{"formula": "Zn3InScO6", "sg": "R3m", "xc": "PBEsol", "average electron effective mass [mₑ]": 0.26}
{"formula": "hafnium titanate", "sg": "P2₁/c", "xc": "WC", "average electron effective mass [mₑ]": 0.95}
{"formula": "B₃NPAs", "sg": "P3m1", "xc": "r2SCAN", "average electron effective mass [mₑ]": 0.29}
{"formula": "lanthanum lutetium aluminum oxide (La₂LuAlO₆)", "sg": "C2/m", "case": "-1.6% uniaxial strain along [001]", "xc": "r2SCAN", "average electron effective mass [mₑ]": 0.99}
{"formula": "lutetium yttrium aluminum oxide (LuYAl₂O₆)", "sg": "P4/mmm", "xc": "PBEsol", "average electron effective mass [mₑ]": 0.45}
{"formula": "B₄P₂AsSb", "sg": "Pmm2", "xc": "GLLB-SC", "average electron effective mass [mₑ]": 0.31}
{"formula": "ottemannite Sn2S3", "sg": "Pnma", "xc": "PBE", "remark": "doubtful", "average electron effective mass [mₑ]": 0.51}
{"formula": "Al₂GaInSbAs₃", "sg": "Amm2", "xc": "PBEsol", "average electron effective mass [mₑ]": 0.06}
{"formula": "MgZnW2O8", "sg": "P2", "xc": "PBE", "average electron effective mass [mₑ]": 1.73}
{"formula": "Mo₄Se₃S₅", "sg": "Cm", "case": "-3.6% biaxial strain in the (100) plane, other dimensions held", "xc": "PBE+D3(BJ)", "remark": "doubtful", "average electron effective mass [mₑ]": 0.43}
{"formula": "rock salt lithium chloride", "sg": "Fm-3m", "case": "at 3 GPa", "xc": "mBJ", "average electron effective mass [mₑ]": 0.50}
{"formula": "PbCdSTe", "sg": "P3m1", "xc": "PBEsol", "average electron effective mass [mₑ]": 0.37}